Calculated properties

Calculations on CoHfGe2 (P4/nmm) (under biaxial strain of +1.5% in the (110) plane) with HSE06 (remark: doubtful: the k-mesh, or the interpolation on it, may be too coarse) yield a near-Fermi-level density of states (DOS, window half-width ≈ 0.2 eV) of 0.293 states/eV per atom.

Calculations on Mg2Ge3 (Pnnm) with optB88-vdW yield a near-Fermi-level density of states (DOS, window half-width ≈ 0.2 eV) of 0.337 states/eV per atom.